Q: What does RPBE on r2SCAN+rVV10 geometries give for single Fe atom on freestanding 1H-MoTe2 monolayer with an Te divacancy formed by removing the top and bottom Te atoms of one column (remark: not checked against measurements; leaving the opening costs more)?
A: The ΔE‡ for passage through the sheet, relative to the landing site is 0.74 eV.

Q: What does r²SCAN give for Ni segregated to the coincidence interface between Cu(111) and Ru(0001) (one solute per 0.72 nm² of interface, lattice-matched at 13:12 surface cells with a 16.1° twist, mismatch strain of -2.7% and -2.7% taken up by Ru) (remark: not checked against measurements; an idealized interface, with no sites tried inside the Ru)?
A: The solute binding energy at the most stable site relative to a substitutional site in bulk Cu, negative if bound is -0.04 eV.